Calculated properties

Calculations on Ir1 Ni8 Ta2 in C2/m (biaxial ε$_{∥}$ = +1.5%, (001) plane) with r²SCAN yield a lattice constant a of 13.42 Å, a lattice constant b of 3.691 Å, a lattice constant c of 5.568 Å, a density of 12.67 g/cm³, a mean distance to the nearest neighbour of 2.485 Å and a shortest distance from Ni to its first shell of neighbours of 2.444 Å.
Calculations on Mn3 Pt5 in P2/m (biaxial ε$_{∥}$ = +0.5%, (001) plane) with PBEsol+DMFT yield a largest lasting moment of a d shell in the paramagnet of 3.851 μB and a largest instantaneous moment of a d shell of 3.970 μB.